Computed values

Within LDA, the CaGa3Rh(100) surface in I4mm, tetragonal (film thickness 12.6 Å) (remark: doubtful: the cell's symmetry or starting geometry may have kept it from a lower structure) is found to have a mean density of states in a window of roughly ±0.2 eV centred on EF of 0.538 states/eV per atom. The point defect Ag_Pt in Cu3La2Pt in Fmmm, orthorhombic (1 in every 6 substituted) was studied in HSE06, where its mean density of states in a window of roughly ±0.4 eV centred on EF equals 0.525 states/eV per atom. Within PBEsol, Cd3Mg3S5Te in Cm, monoclinic is found to have a calculated widest gap in the density of states around EF of 1.112 eV and a calculated occupied-unoccupied gap of 1.112 eV. A 2D sheet of Br6NaTa in C2/m, monoclinic (1-layer) was studied in HSE06+D3, where its ⟨dNN⟩ equals 2.561 Å, its out-of-plane distance between the outermost atoms equals 3.619 Å, its lattice parameter a equals 8.103 Å and its b-axis length equals 11.16 Å. A (0001) film of CaY3 (about 11 Å thick ({0001} on the underlying hexagonal axes), with La for the outermost Ca) was studied in LDA+SOC, where its mean density of states in a window of roughly ±0.2 eV centred on EF equals 2.061 states/eV per atom. The point defect Te_Cl in a sheet of AsCaClZn (1 in every 8 substituted) was studied in LDA (remark: doubtful: it includes the strain energy of another functional's geometry), where its ΔE_sub equals 3.36 eV. The neutral point defect Cu_Al (site 3 of 4) in Al7Cu in P4/mmm, tetragonal (Al-rich case, periodic cell with 32 atoms) was studied in HSE06 (remark: doubtful: it includes the strain energy of another functional's geometry), where its energy of formation equals 0.13 eV. AlCuPd2 in I4/mmm, tetragonal was studied in PBEsol, where its lowest Γ-point phonon frequency excluding acoustic modes (imaginary reported as negative) equals 121.5 cm^-1. Within LDA, the BaF6Si(11-20) surface in R-3m, rhombohedral (film thickness 14.4 Å) (remark: doubtful: it includes the strain energy of another functional's geometry) is found to have a surface energy of 0.50 J/m². Within HSE06, the point defect Ru_Ta in S2Ta in R-3m, rhombohedral (1 in every 8 substituted) (remark: doubtful: it includes the strain energy of another functional's geometry) is found to have a ΔE_sub of 1.01 eV. Within PET-OMat-S (machine-learned potential), HgSeTe3Zn3 in R3m, rhombohedral is found to have a bulk modulus B0 of 41 GPa. the NiPt3(110) surface in Pmmm, orthorhombic (film thickness 4.4 Å) was studied in HSE06 (remark: doubtful), where its work function equals 5.38 eV.